Simulation summary

the aqueous cleavage of the Ge-Ge bond of GeH(GeH3)(OH)-GeH3 (a cluster model of germanium) by NH2O⁻, 3 further explicit waters, etchant at 1 mol/L, associative path / PBE0-D3(BJ)/SMD//B3LYP-D4 (remark: this method missed its lab check) / Gibbs energy of the reactant complex relative to the separated reactants (25 °C) 1.0 kJ/mol / Gibbs energy of the first intermediate relative to the separated reactants (adduct, 25 °C) 13.0 kJ/mol / Gibbs energy of the second intermediate relative to the separated reactants (with the bond broken and a new group on the center, 25 °C) 54.2 kJ/mol / Gibbs energy of the third transition state relative to the separated reactants (H transfer, 25 °C) 73.5 kJ/mol / Gibbs energy of the product complex relative to the separated reactants (25 °C) 21.6 kJ/mol